Within r2SCAN+D3(BJ), Bi3Se4 (space group No. 166) (at 1 GPa) is found to have a ΔV/V of -2.788 %.
Within PBEsol, FeCo2Ni9 (space group No. 123) (at 4 GPa) is found to have a ΔV/V of -1.655 %.